First-principles data

At the PBEsol level, Zr$_4$Ru (space group I4/m) shows an E$_f$ of -0.26 eV per atom.

At the PBEsol level, YLuTa$_2$O$_8$ (space group I$\bar{4}$) shows an E$_f$ of -3.32 eV per atom.

According to r2SCAN+SOC, LaPd$_2$Ga (space group R$\bar{3}$m) has an E$_f$ of -0.87 eV per atom.

At the PBEsol level, Ca$_6$La$_3$AlGa$_2$N$_3$ (space group C2/m) shows an E$_f$ of -0.73 eV per atom.

According to MS-PBEl, FeSbSe (space group P2$_1$/c) (remark: doubtful: it includes the strain energy of another functional's geometry) has an E$_f$ of -0.24 eV per atom.

According to r2SCAN, Zr$_6$RuTeSe (space group P$\bar{6}$) has an E$_f$ of -0.74 eV per atom.

According to SevenNet-0 (machine-learned potential), VNi5 (space group C2/m) has an E$_f$ of -0.18 eV per atom.

At the mBEEF level, Hf2Zr2CoRuSi4 (space group Cm) (remark: doubtful: it includes the strain energy of another functional's geometry) shows an E$_f$ of -0.86 eV per atom.

At the BEEF-vdW level, NbRu4CuAl4 (space group Amm2) (remark: doubtful: it includes the strain energy of another functional's geometry) shows an E$_f$ of -0.58 eV per atom.

According to HSE06, BaCa$_2$MgSi$_2$O$_8$ (space group P$\bar{3}$) has an E$_f$ of -3.14 eV per atom.

At the r2SCAN level, Pd$_3$InSn (space group C2/m) shows an E$_f$ of -0.48 eV per atom.

At the LDA level, Cd$_5$Hg$_3$Te$_8$ (space group P$\bar{4}$) (remark: doubtful: it includes the strain energy of another functional's geometry) shows an E$_f$ of -0.27 eV per atom.